## GeSiO4 in P21/c, neutral O vacancy (next to 1 Ge and 2 Si), 36-atom cell, from the pure elements
revPBE results
remark: doubtful: it includes the strain energy of another functional's geometry
formation energy: 4.56 eV